PET-OMAD-S (machine-learned potential) run on CsKS (space group P42/mmc) finished: minimum optical phonon frequency ω_min at the Γ point (imaginary modes negative) = 30.25 cm-1
r2SCAN run on AgInSn2 (space group P4/mmm, tetragonal) (remark: without LO-TO splitting) finished: maximum zone-center phonon frequency (no LO-TO splitting) = 102 cm-1
PBEsol run on SrZrPt2Zn2 (space group P-3m1, trigonal) finished: ρλ product along [001] = 28.64 10⁻¹⁶ Ω m²
HSE06 run on Al (aluminum) (space group R-3m, rhombohedral) finished: minimum optical phonon frequency ω_min at the Γ point (imaginary modes negative) = 18.81 cm-1